With revPBE, we obtain for CoNi2Si6 (P-3m1) a density of states within about 0.4 eV of the Fermi level of 0.205 states/eV per atom.
With PBEsol, we obtain for aluminum substituting for gallium (Al_Ga) in theta-CuGa2 (with 25% aluminum) a density of states within about 0.4 eV of the Fermi level of 0.255 states/eV per atom.
Calculations on Ag2LaMg (No. 225) with SCAN yield a density of states within about 0.4 eV of the Fermi level of 0.697 states/eV per atom.
Calculations on N3TiZr2 (No. 71) with vdW-DF-cx yield a density of states within about 0.4 eV of the Fermi level of 0.401 states/eV per atom.
With rev-vdW-DF2, we obtain for antimony substituting for niobium (Sb_Nb) in NbS3TeW (No. 156) (site fraction 1/4) (remark: doubtful) a density of states within about 0.4 eV of the Fermi level of 0.364 states/eV per atom.
With PBEsol, we obtain for β-strontium disilicide (No. 141) a density of states within about 0.4 eV of the Fermi level of 0.291 states/eV per atom.
With PBEsol, we obtain for W substituting for Mo (site 2 of 2) in MoAs (P63/mmc) (1 in 16) a density of states within about 0.4 eV of the Fermi level of 0.475 states/eV per atom.
With PBE, we obtain for aluminum substituting for gallium (Al_Ga) in niobium gallium carbide MAX phase (No. 194) (with 25% aluminum) a density of states within about 0.4 eV of the Fermi level of 0.405 states/eV per atom.
Calculations on a neutral sulfur interstitial (S_i) in NbS2Se2Sn (No. 156) (24-atom host supercell) with r2SCAN+rVV10 yield a density of states within about 0.4 eV of the Fermi level of 0.238 states/eV per atom.
Calculations on AlBi2MnO6 (No. 146) with AM05 (remark: doubtful) yield a density of states within about 0.4 eV of the Fermi level of 0.223 states/eV per atom and a spin polarisation near the Fermi level of 98.22 %.
With r²SCAN, we obtain for gallium substituting for silicon (Ga_Si) (site 2 of 5) in GeSi7Ti8 (No. 12) (site fraction 1/14) a density of states within about 0.4 eV of the Fermi level of 0.535 states/eV per atom.
Calculations on a substitutional manganese dopant (Mn_Ni) in fcc nickel (with 12.5% manganese) with PBEsol yield a density of states within about 0.4 eV of the Fermi level of 1.221 states/eV per atom, a spin polarisation near the Fermi level of -45.00 %, a net spin moment of the cell of 7.795 μB and a largest spin moment on one atom of 3.088 μB.
Calculations on Al9Mo2TaTi4 (No. 47) with LDA yield a density of states within about 0.4 eV of the Fermi level of 0.618 states/eV per atom.
With PBEsol, we obtain for the neutral hydrogen interstitial (H_i) in rock-salt hafnium nitride (32-atom host supercell) a density of states within about 0.4 eV of the Fermi level of 0.278 states/eV per atom.
With PBEsol, we obtain for Pb3Si5 (No. 25) a density of states within about 0.4 eV of the Fermi level of 0.274 states/eV per atom.
Calculations on AlMo2N6W3 (No. 8) with PBE yield a density of states within about 0.4 eV of the Fermi level of 0.327 states/eV per atom.